With HSE06 hybrid DFT, we obtain for an N dangling bond (backed by two Si and one Al) near the interface of Si3N4 on the polar faces of Al0.25Ga0.75N (1.1 Å into the amorphous Si3N4 from interface 1, the metal face, (0001), of Al0.25Ga0.75N against Si3N4) (remark: one site in one model; the carrier is trapped on other atoms nearby; this method missed its lab check) a defect transition level above the valence band of Al0.25Ga0.75N for charge 0 → -1, without lattice relaxation after the transition of 1.98 eV, a reorganisation energy released in charge state -1 after vertical charge transition from 0 of 0.75 eV, a defect transition level above the valence band of Al0.25Ga0.75N for charge -1 → 0, without lattice relaxation after the transition of 0.70 eV, a reorganisation energy released in charge state 0 after vertical charge transition from -1 of 0.53 eV and a mass-weighted structural difference between the equilibrium geometries in charge states 0 and -1 of 1.3 amu^½ Å.